{"compound": "4H-SiC", "system": "pair made of a boron-on-carbon substitution and a germanium-on-silicon substitution (B_C–Ge_Si), 4H polytype, charge 0, spin 1/2, on the hexagonal site of Si and the quasi-cubic site of C, about C1 symmetry, nucleus: Si with 3 C at 1.87 to 1.90 Å and 1 B at 1.98 Å, 1.98 Å from the atom with the most spin", "method": "HSE06 hybrid DFT", "remark": "the isotropic part lacks core polarization", "A_iso(²⁹Si) [MHz]": -21.2, "silicon-29 dipolar hyperfine coupling constant (A∥ − A_iso)/2 [MHz]": -19.5}
{"compound": "intermediate in the aqueous cleavage of the Si-O bond of Si(C6H5)(OH)2-OSiH3 (a cluster model of a low-k film or a silane's monolayer) by OH⁻", "system": "3 further explicit waters, etchant at 1 mol/L, associative path; at this point: adduct", "method": "B3LYP-D4/C-PCM", "interatomic distance r(Si-O) for the bond to the departing group [Å]": 1.815}
{"compound": "dissociation of adsorbed CH₃NH₂ into adsorbed CH₂NH₂ and H on the Si/Ti-terminated Ti₅Si₃(0001) surface", "method": "rev-vdW-DF2", "remark": "not checked against measurements; the program warned about an electronic state", "surface reaction energy ΔE, each adsorbate in its own cell [eV]": -1.79}
{"compound": "MFM capacitor at V = 0 (film: Pca21 HfO₂ (001), both electrodes: TiN (111) with Ti termination)", "system": "8 cation planes thick, rock-salt TiN strained to fit the film, abrupt single-domain model, polarization counted from cubic fluorite, with 1/2 O removed and 1/2 F added for each outermost cation at its top interface, polarized toward the top interface", "method": "PBEsol with a finer k-mesh on r2SCAN+rVV10 geometries", "remark": "the same calculation in HSE06 missed its lab check", "electron Schottky barrier height with polarization pointing away from the interface [eV]": 0.92, "φBn at the interface where P points from the film into the electrode [eV]": 0.85, "Schottky barrier for holes ΦBp (P away from the contact) [eV]": 3.46, "EF − EV at the interface that the polarisation points towards [eV]": 3.53}
{"compound": "additional Ge atom in phosphosilicate glass (PSG) containing one P atom for every eight Si atoms", "system": "averaged over the lowest-energy site in each cell", "method": "HSE06 on r2SCAN geometries", "remark": "not checked against measurements; the glass is a bond-switching model", "(2+/0) charge transition level above the VBM [eV]": 3.26}
{"compound": "HfN", "space_group": "Fm-3m", "system": "in tension along [110], other stresses relaxed", "method": "r2SCAN meta-GGA", "strain energy at 15% tensile strain [meV atom⁻¹]": 236.0, "strain energy at 17.5% tensile strain [meV atom⁻¹]": 305.1}
{"compound": "the aqueous oxidation of the Ge-Si bond of Ge(OH)3-SiH3 (a cluster model of SiGe) by HO2⁻", "system": "3 further explicit waters, etchant at 1 mol/L, multistep oxidation", "method": "ωB97M-V/C-PCM//B3LYP-D4", "remark": "this method missed its lab check; ωB97M-V's barriers for Ge and SiGe are far above those from measured etch rates", "effective activation Gibbs energy at 25 °C (maximum rise above the lowest preceding minimum, reactants and off-path minima included) [kJ mol⁻¹]": 83.7, "log10 of the Eyring rate constant per bond (s⁻¹) at 25 °C and 1 M etchant": -1.9}
{"compound": "protonolysis reaction Ta(CH₃O)(CH₃)₃Cl(g) + CH₃OH(g) → Ta(CH₃O)₂(CH₃)₃(g) + HCl(g)", "method": "PBE0-D3(BJ)//ωB97X-D3(BJ)", "remark": "the same calculation in ωB97M-V missed its lab check on activation energies", "activation enthalpy at 298 K relative to the separated reactants on the singlet surface [kJ mol⁻¹]": 11.3}